With optB88-vdW, we obtain for cubic Li$_{2}$PtH$_{6}$ [Fm$\bar{3}$m, no. 225] a volume per atom of 8.3 Å3/atom.